| crystal | symmetry | theory | calculated bandgap energy [eV] |
|---|---|---|---|
| indium aluminum arsenide (In$_2$AlAs$_3$) | Imm2 | DFT-HSE06 | 1.21 |